Simulation summary

Mn2Pt2GaBi (space group #160), spins ferromagnetic by GGA-PBEsol → mean density of states in a window of roughly ±0.4 eV centred on E_F 0.601 states/eV per atom, near-E_F spin polarization -12.10 %, largest local magnetic moment (spin contribution) 3.851 μB
Ti4PtAl7 (space group #47) by GGA-PBEsol → mean density of states in a window of roughly ±0.4 eV centred on E_F 0.570 states/eV per atom
ordered In0.75Al0.125Ga0.125P (space group #38) by rSCAN (remark: doubtful) → mean density of states in a window of roughly ±0.4 eV centred on E_F 0.387 states/eV per atom
orthorhombic LaTiO3 (space group #62) by LAK (remark: doubtful: the average over energy may be far from the value at the Fermi level itself, and can even change the other way) → mean density of states in a window of roughly ±0.4 eV centred on E_F 0.438 states/eV per atom
WVO4 (space group #14), -0.8% biaxial strain in the (010) plane by GGA-PBE → mean density of states in a window of roughly ±0.4 eV centred on E_F 0.562 states/eV per atom, near-E_F spin polarization 24.09 %, largest local magnetic moment (spin contribution) 1.765 μB, E_strained − E_unstrained 1.105 meV per atom, mean biaxial stress (tension positive) -1.474 GPa
LaMn2Li3 (space group #191), -2.4% uniaxial strain along [1-100] by GGA-PBEsol → mean density of states in a window of roughly ±0.4 eV centred on E_F 0.788 states/eV per atom, largest local magnetic moment (spin contribution) 3.316 μB, E_strained − E_unstrained 1.778 meV per atom, stress along the uniaxial loading direction (positive for tension) -1.249 GPa
ZnCuTe2 (space group P4/mmm) by TPSS → mean density of states in a window of roughly ±0.4 eV centred on E_F 0.455 states/eV per atom
CoPt7Si8 (space group Pm) by GGA-PBE → mean density of states in a window of roughly ±0.4 eV centred on E_F 0.261 states/eV per atom
ordered In0.5Al0.5Sb (space group #8) by GGA-PBEsol → mean density of states in a window of roughly ±0.4 eV centred on E_F 0.521 states/eV per atom
ordered Ti1.5Zr0.5NbN3 (space group #156) by WC → mean density of states in a window of roughly ±0.4 eV centred on E_F 0.428 states/eV per atom
RuCoIr2Si8 (space group #10), at 2.5 GPa by LDA (VWN) → mean density of states in a window of roughly ±0.4 eV centred on E_F 0.430 states/eV per atom
In8O8STe3 (space group P4/mmm) by GGA-PBEsol → mean density of states in a window of roughly ±0.4 eV centred on E_F 0.193 states/eV per atom
Ta2NbC3 (space group #46) by r2SCAN+rVV10 → mean density of states in a window of roughly ±0.4 eV centred on E_F 0.499 states/eV per atom
Al3B5As8 (space group #8), +1% biaxial strain in the (010) plane by r2SCAN+D4 → mean density of states in a window of roughly ±0.4 eV centred on E_F 0.080 states/eV per atom
Mo9PtRuCu (space group #99) by r2SCAN meta-GGA → mean density of states in a window of roughly ±0.4 eV centred on E_F 0.800 states/eV per atom
VO (space group #139), +1.8% shear strain between [110] and [001] by DFT-LDA → mean density of states in a window of roughly ±0.4 eV centred on E_F 0.801 states/eV per atom, largest local magnetic moment (spin contribution) 1.420 μB, E_strained − E_unstrained -0.529 meV per atom, shear component of the stress tensor -1.055 GPa
Fe8CuNi3 (space group #164), at 4 GPa by GGA-PBEsol → mean density of states in a window of roughly ±0.4 eV centred on E_F 1.175 states/eV per atom, near-E_F spin polarization -22.44 %, largest local magnetic moment (spin contribution) 2.383 μB
NbWSi4 (space group #11), +1.2% biaxial strain in the (001) plane by GGA-PBE → mean density of states in a window of roughly ±0.4 eV centred on E_F 0.260 states/eV per atom
Ta4Co7Cu (space group #12), +1% biaxial strain in the (100) plane by GGA-PBE → mean density of states in a window of roughly ±0.4 eV centred on E_F 1.352 states/eV per atom
CrAl5 (space group #182), -1.5% biaxial strain in the (0001) plane by GGA-PBE → mean density of states in a window of roughly ±0.4 eV centred on E_F 0.305 states/eV per atom, E_strained − E_unstrained 5.538 meV per atom, mean biaxial stress (tension positive) -4.079 GPa
Fe (space group #139), -1.2% biaxial strain in the (110) plane by GGA-PBE → mean density of states in a window of roughly ±0.4 eV centred on E_F 1.302 states/eV per atom, maximum phonon frequency at Γ (simulation cell) 272.3 cm⁻¹, largest local magnetic moment (spin contribution) 1.521 μB, E_strained − E_unstrained 2.169 meV per atom, mean biaxial stress (tension positive) -2.620 GPa [lab value: unstrained Fe (fcc, Fm-3m): ordered moment 0.7 μB (for Fe, metastable fcc phase)]
ordered Ta0.5Nb0.5MoAl6 (space group #47), -3.6% uniaxial strain along [100] by vdW-DF → mean density of states in a window of roughly ±0.4 eV centred on E_F 0.331 states/eV per atom
Ti8N5 (space group P-4m2) by GGA-PBEsol → mean density of states in a window of roughly ±0.4 eV centred on E_F 0.548 states/eV per atom
Be12Zr (space group #139) by TPSS → mean density of states in a window of roughly ±0.4 eV centred on E_F 0.188 states/eV per atom
CoNb3S6 (space group P6322) by DFT-LDA → mean density of states in a window of roughly ±0.4 eV centred on E_F 0.505 states/eV per atom
Si11C (space group #6), +1% biaxial strain in the (001) plane by GGA-PBE → mean density of states in a window of roughly ±0.4 eV centred on E_F 0.065 states/eV per atom, E_strained − E_unstrained 2.365 meV per atom, mean biaxial stress (tension positive) 2.071 GPa
Zr2Ti2Hf3Si5 (space group C2), at 6 GPa by GGA-PBEsol → mean density of states in a window of roughly ±0.4 eV centred on E_F 0.681 states/eV per atom
LiHgC12 (space group #191) by GGA-PBE (remark: doubtful: it relaxed to a cell whose proportions differ from the given one's by over 8%) → mean density of states in a window of roughly ±0.4 eV centred on E_F 0.135 states/eV per atom
WGePt (space group #38) by GGA-PBE → mean density of states in a window of roughly ±0.4 eV centred on E_F 0.518 states/eV per atom
Ni7Al2Si2 (space group #187) by DFT-LDA → mean density of states in a window of roughly ±0.4 eV centred on E_F 0.486 states/eV per atom
Co4NiSi10 (space group #166) by DFT-LDA → mean density of states in a window of roughly ±0.4 eV centred on E_F 0.298 states/eV per atom
Co2SiO4 (space group #227) by GGA-PBEsol → mean density of states in a window of roughly ±0.4 eV centred on E_F 0.558 states/eV per atom, near-E_F spin polarization -97.91 %, largest local magnetic moment (spin contribution) 2.560 μB [lab value: Co2SiO4 (olivine, Pnma): ordered moment 3.86 μB (single crystal, for Co, 2.5 K, Co1 site (0,0,0), total moment, single-crystal neutron diffraction)]